Computed values

[r2SCAN] LiTiN3 (lithium titanium nitride) (R-3m, rhombohedral), element: N: mean N 1s core-level shift due to screening = 1.26 eV